Computed values

HSE06 ΔSCF on r²SCAN+rVV10 geometries gives a C atom (in C2F3O2; bonded to 2 O and C) of reacted CF3COOH (split into C2F3O2 (on Hf) and H (on O)) on amorphous HfO2 surface with OH at an areal density of 6.7 nm⁻² (coverage 0.84 × 10¹⁴ cm⁻²) (remark: not checked against measurements; one small patch, and a learned potential made the glass; other products may be lower; less sure, as electrons probably drifted into a level that the hole pulls down) a C 1s binding energy minus that of C bonded to 2 O and C in gaseous CF3COOH of -2.73 eV.